First-principles data

La4O4SeS2 [Amm2] by r²SCAN => B<sub>0</sub> 84 GPa
Sc3TiPt12 [P4/mmm] by r²SCAN => B<sub>0</sub> 228 GPa
monoclinic SrMnOSe [No. 11] by r²SCAN => B<sub>0</sub> 42 GPa
hexagonal GdAgSi [No. 189] by r²SCAN => B<sub>0</sub> 91 GPa
tetragonal NbPd<sub>2</sub>Cu [No. 139] by r²SCAN => B<sub>0</sub> 204 GPa
tetragonal Ni<sub>2</sub>PdSi<sub>2</sub> [No. 127] by r²SCAN => B<sub>0</sub> 203 GPa
tetragonal Pd<sub>2</sub>AuO<sub>4</sub> [No. 88] by r²SCAN => B<sub>0</sub> 150 GPa
tetragonal MgCdTe<sub>2</sub> [No. 122] by r2SCAN+rVV10 => B<sub>0</sub> 40 GPa
orthorhombic VRhIr<sub>2</sub> [No. 40] by r²SCAN => B<sub>0</sub> 326 GPa
tetragonal NbCo<sub>2</sub>Ru [No. 123] by r²SCAN => B<sub>0</sub> 210 GPa
Zn2(O2)F4 [C2/m] by r2SCAN+rVV10 => B<sub>0</sub> 34 GPa
hexagonal Ni<sub>2</sub>Mo<sub>3</sub>O<sub>8</sub> [No. 186] by r2SCAN+U => B<sub>0</sub> 192 GPa
orthorhombic V<sub>6</sub>Mo<sub>5</sub>Sb [No. 71] by r²SCAN => B<sub>0</sub> 222 GPa
tetragonal Ba<sub>2</sub>RhN<sub>2</sub> [No. 139] by r²SCAN => B<sub>0</sub> 63 GPa
Fe3Al5O12 [C2/m] by r2SCAN+U => B<sub>0</sub> 196 GPa
Zr5TiAl3 [P63/mcm] by r²SCAN => B<sub>0</sub> 107 GPa
rhombohedral Ba<sub>3</sub>Bi<sub>2</sub>Te<sub>2</sub>S<sub>4</sub> [No. 166] by r2SCAN+rVV10 => B<sub>0</sub> 37 GPa
monoclinic La<sub>2</sub>MnScSe<sub>6</sub> [No. 14] by r2SCAN+rVV10 => B<sub>0</sub> 66 GPa
tetragonal Nb<sub>3</sub>Rh<sub>2</sub>Pd [No. 123] by r²SCAN => B<sub>0</sub> 224 GPa
tetragonal La<sub>4</sub>Rh [No. 141] by r²SCAN => B<sub>0</sub> 34 GPa
hexagonal DyHg<sub>3</sub> [No. 194] by r²SCAN => B<sub>0</sub> 71 GPa
trigonal La<sub>3</sub>Rh<sub>9</sub>B<sub>2</sub>As [No. 164] by r²SCAN => B<sub>0</sub> 162 GPa
orthorhombic Ca<sub>2</sub>AuSi<sub>3</sub> [No. 69] by r²SCAN => B<sub>0</sub> 76 GPa
monoclinic La<sub>2</sub>Ni [No. 12] by r²SCAN => B<sub>0</sub> 33 GPa
monoclinic NiPd<sub>4</sub>In [No. 12] by r²SCAN => B<sub>0</sub> 164 GPa
monoclinic NaCl·2H<sub>2</sub>O [No. 14] by r2SCAN+rVV10 => B<sub>0</sub> 23 GPa
Rb2Cd(SeO3)2 [R-3m] by r²SCAN => B<sub>0</sub> 49 GPa
hexagonal Ba<sub>4</sub>Al<sub>5</sub> [No. 194] by r²SCAN => B<sub>0</sub> 29 GPa
Cu3Si [Imm2] by r²SCAN => B<sub>0</sub> 162 GPa
orthorhombic SrCa<sub>5</sub>Pd<sub>6</sub> [No. 71] by r²SCAN => B<sub>0</sub> 58 GPa
ScZr2Mn9 [C2] by r²SCAN => B<sub>0</sub> 70 GPa
orthorhombic Pb<sub>3</sub>O<sub>2</sub>Br<sub>2</sub> [No. 62] by r2SCAN+rVV10 => B<sub>0</sub> 28 GPa